First-principles data

compound & symmetry & case & theory & remark & result \\
\hline
rhombohedral Mg₂Y₃CrS₈ & R3̄m, No. 166 & Br-on-S substitution (next to 1 Mg and 3 Y), 1-in-16 replacement & HSE06 & - & calculated largest eigenvalue gap in the neighborhood of the Fermi level 1.744 eV; calculated energy of the lowest unoccupied state relative to the highest occupied state 0.000 eV; cell spin magnetic moment 7 Bohr magnetons; largest on-site spin moment 3.481 Bohr magnetons \\
monoclinic MgHf₅Ir₆ & C2/m, No. 12 & Fe-on-Ir substitution (next to 6 Hf, 4 Ir and 2 Mg), 1-in-12 replacement & SCAN+rVV10 & - & electronic density of states near the Fermi level (within about 0.4 eV) 0.472 states/eV per atom \\
rhombohedral Hf₃C₂ & R3̄m, No. 166 & - & r2SCAN & - & volume 14.9 Å3/atom \\
rhombohedral SnGe₃Se₃Te & R3m, No. 160 & - & BEEF-vdW & - & CBM effective mass 0.29 m0 \\
tetragonal Rh₃Pt & I4/mmm, No. 139 & - & r2SCAN & - & electronic density of states near the Fermi level (within about 0.4 eV) 1.456 states/eV per atom; Hill-averaged shear modulus G_H 145.9 GPa; Hill-averaged Young's modulus 373.0 GPa; Poisson's ratio (Voigt–Reuss–Hill average) 0.278; speed of sound (longitudinal, polycrystalline) 5.659 km s⁻¹; S-wave velocity of the polycrystalline material 3.136 km s⁻¹ \\
Ni5GeAs & P4/mmm & - & HSE06 & - & electronic density of states near the Fermi level (within about 0.4 eV) 0.386 states/eV per atom \\
trigonal Cd₃HgS₂Te₂ & P3m1, No. 156 & (112̄0) surface plane, 6.5 Å slab & r²SCAN+D3(BJ) & - & E_vac − E_CBM 3.83 eV \\
tetragonal In₃Ga₂Te₅ & I4/mmm, No. 139 & (110) surface plane, 6.1 Å slab & PET-MAD-S 1.6 (machine-learned potential) & - & E_surf 0.17 J/m2 \\
orthorhombic BaSi₆ & Cmcm, No. 63 & Ga-on-Si substitution (site 2 of 3), 1-in-36 replacement & v2-sregTM & - & electronic density of states near the Fermi level (within about 0.4 eV) 0.318 states/eV per atom \\
monoclinic Pt₄Cu₃Al & C2/m, No. 12 & - & PET-OMat-S (machine-learned potential) & - & bulk modulus 189 GPa \\
Hf5CdSi4 & P4/m & middle pair & LDA & doubtful: it includes the strain energy of another functional's geometry & energy of the pair relative to the two isolated defects -0.205 eV \\
cubic AgBC₄N₄ & P4̄3m, No. 215 & - & HSE06 & - & calculated largest eigenvalue gap in the neighborhood of the Fermi level 6.117 eV; calculated energy of the lowest unoccupied state relative to the highest occupied state 6.117 eV \\
monoclinic BaSr₂Mg & C2/m, No. 12 & - & WC & - & electronic density of states near the Fermi level (within about 0.4 eV) 1.025 states/eV per atom \\
SrMgRh2Ge2 & P4mm & neutral Rh vacancy, 24-atom cell & r²SCAN+D3(BJ)-ATM & - & electronic density of states near the Fermi level (within about 0.4 eV) 0.408 states/eV per atom \\
monoclinic Sr₂ZrTiO₆ & C2/m, No. 12 & neutral Zr vacancy, 40-atom simulation cell & r²SCAN+D3(BJ)-ATM & doubtful: the moment doesn't fit the electron count, so bands are partly filled on this k-mesh & cell spin magnetic moment 3.845 Bohr magnetons; largest on-site spin moment 0.729 Bohr magnetons \\
Zr2AlC & R-3m & (11-20) surface, 4.9 Å film & MACE-MPA-0 (machine-learned potential) & - & E_surf 2.07 J/m2 \\
tetragonal Au₂AgAl & P4/mmm, No. 123 & (110) surface plane, 8.7 Å slab & SOGGA & doubtful: it includes the strain energy of another functional's geometry & E_surf 1.18 J/m2 \\
cubic Ca₂Rh₆B & Fm3̄m, No. 225 & (111) surface plane, 14.0 Å slab & r²SCAN+rVV10 & - & calculated bandgap energy 0.00 eV \\
rhombohedral CdBr₂ & R3̄m, No. 166 & ultrathin sheet, layer count 1 & MVS & - & CBM effective mass 0.41 m0 \\
rhombohedral VB₃ & R3̄m, No. 166 & (112̄0) surface plane, 7.3 Å slab & HSE06 & doubtful: it includes the strain energy of another functional's geometry & E_surf 3.48 J/m2 \\
Y3NiZn2Al3 & P-62m & neutral Y vacancy, 27-atom cell, from the pure elements & r2SCAN & - & E_form 3.56 eV \\
Y₃AlSe₂ & - & slab cut parallel to the (001) plane, thickness ≈ 13 Å, indices referred to the ordered cell, Lu substituted for the outermost Y & PBEsol & - & average distance from each atom to its closest neighbor 2.825 Å; thickness between the outermost atoms 10.66 Å; distance from a substituted site to the nearest host atom in the film 2.787 Å \\
Hf2PdCu2 & P4/mbm & - & HSE06 & doubtful: it includes the strain energy of another functional's geometry & enthalpy of formation -0.30 eV atom⁻¹ \\
tetragonal La₂Ni₂O₅ & P4₂/m, No. 84 & (110) surface plane, 9.3 Å slab & PBEsol & - & ionisation energy 2.68 eV \\
SrSc4Zn5 & P4/mmm & - & SevenNet-0 (machine-learned potential) & - & volume 20.9 Å3/atom \\
cubic BaSrIn & F4̄3m, No. 216 & - & PBEsol & - & elastic constant C44 7.39 GPa; Poisson's ratio (Voigt–Reuss–Hill average) 0.291; speed of sound (longitudinal, polycrystalline) 2.771 km s⁻¹; S-wave velocity of the polycrystalline material 1.505 km s⁻¹; Debye temperature from elastic constants 140.5 K \\
monoclinic HfZr₄PtS₁₂ & C2/m, No. 12 & - & GLLB-SC & - & hole conductivity effective mass (directional harmonic mean) 1.021 m0 \\
BaO & - & slab cut parallel to the (101̄0) plane, t ≈ 8 Å, outermost Ba atoms replaced with Sr & PBEsol & - & calculated bandgap energy 1.67 eV \\
hexagonal CaPd₄Al₆ & P6̄m2, No. 187 & neutral Pd-on-Al antisite defect (12-fold site), 33-atom supercell, referenced to the pure elements & TM & doubtful: it includes the strain energy of another functional's geometry & E_form 0.44 eV \\
rhombohedral Zr₃TiN & R3̄m, No. 166 & - & r2SCAN & - & electronic density of states near the Fermi level (within about 0.4 eV) 0.887 states/eV per atom \\
trigonal TaNb₂VC₂ & P3m1, No. 156 & (112̄0) surface plane, 7.7 Å slab & rev-vdW-DF2 & doubtful: it includes the strain energy of another functional's geometry & E_surf 3.36 J/m2 \\
orthorhombic CaScCuS₃ & Cmcm, No. 63 & Y-on-Sc substitution, 1-in-6 replacement & HISS & - & calculated largest eigenvalue gap in the neighborhood of the Fermi level 2.403 eV; calculated energy of the lowest unoccupied state relative to the highest occupied state 2.403 eV \\